Al32Ge4Na5 (P-4m2) by r2SCAN+rVV10, from the Fermi surface → ⟨ħω_p⟩ 5.93 eV
AlNi12Ti3 (Im-3m) by r2SCAN, from the Fermi surface → ⟨ħω_p⟩ 2.53 eV
Mn3Ni5 (Cmmm) by r2SCAN, from the Fermi surface → ⟨ħω_p⟩ 3.62 eV
manganese aluminum (Pmma) by r2SCAN, from the Fermi surface → ⟨ħω_p⟩ 2.90 eV
Ni3Sn-type lanthanum trialuminide (P63/mmc) by r2SCAN, from the Fermi surface → ⟨ħω_p⟩ 3.51 eV
ReRh (Pmma) by r2SCAN, from the Fermi surface → ⟨ħω_p⟩ 5.83 eV
HfMoSi (Pnma) by r2SCAN, from the Fermi surface → ⟨ħω_p⟩ 3.04 eV
PrRu2Si2 (P4/nmm) by r2SCAN, from the Fermi surface → ⟨ħω_p⟩ 4.02 eV
C14 Be2Mo by r2SCAN, from the Fermi surface → ⟨ħω_p⟩ 3.79 eV
Al3Hf2Mo (R-3m) by r2SCAN, from the Fermi surface → ⟨ħω_p⟩ 3.82 eV
Co2Ni4Ta3 (I4/mmm) by r2SCAN, from the Fermi surface → ⟨ħω_p⟩ 2.96 eV
Ir2MoRe (Cmcm) by r2SCAN, from the Fermi surface → ⟨ħω_p⟩ 5.68 eV
Ru2Si2Th (I4/mmm) by r2SCAN, from the Fermi surface → ⟨ħω_p⟩ 4.50 eV
Al7MoRu5 (P4/nmm) by r2SCAN, from the Fermi surface → ⟨ħω_p⟩ 3.90 eV
dinickel silicide (P-62m) by r2SCAN, from the Fermi surface → ⟨ħω_p⟩ 4.02 eV [measured: Ni2Si (Pnma): plasma energy = 2.4 eV (optical)]
D019 Ir3W by r2SCAN, from the Fermi surface → ⟨ħω_p⟩ 4.98 eV